Computed values

compound  symmetry  system  method  remark  surface energy [J/m2]
HfZr5N5  C2/m  (100) surface, 9.6 Å film  DFT (PBEsol)  -  3.1
AlZn3Ag3 (0001)  P63/m  6.7 Å slab  HSE06 hybrid DFT  doubtful: it includes the strain energy of another functional's geometry  0.8